Formula, Space group, System, Functional, Result
cubic In3La(110) slab, "Pm-3m, cubic", terminated by a half layer of In over LaIn, r2SCAN, displacement of surface indium atoms away from the middle of the slab -0.25 Å
orthorhombic Al2CuSi2O7F2(010) slab, "Pnma, orthorhombic", "terminated by F over Al, from the bulk band edges", HSE06, ionization potential 10.8 eV
delta-Al3Ni2, "P-3m1, trigonal", "Al–Ni antisite pair, charge: 0", r2SCAN, defect formation energy E_form of a closely spaced antisite pair 2.57 eV
monoclinic AlHf4Si4(11-2) slab, "C2/m, monoclinic", terminated by a half layer of Al over Si, r2SCAN, vacuum work function 4.3 eV